First-principles data

When Au2GeSb in No. 166 is calculated with r²SCAN+rVV10, the DOS within ~0.4 eV of E_F is 0.426 states/eV per atom.
We ran DFT-PBEsol on Cs2TlVSe4(100) surface in No. 121 (8.4 Å thin film) and found that its EA is 3.8 eV.
When C_N (site 1 of 7) in Zr2Ti2Cr3N7 in No. 160 (14.3% C doping) is calculated with DFT-PBEsol, the DOS within ~0.4 eV of E_F is 0.457 states/eV per atom, the spin polarisation near the Fermi level is 14.80 %, the total spin moment m_s of the cell is 5.825 μ_B and the maximum atom-resolved spin moment is 2.100 μ_B.
We ran PET-OMAD-S (machine-learned potential) on TaAsTe in No. 71 and found that its B_0 is 99 GPa.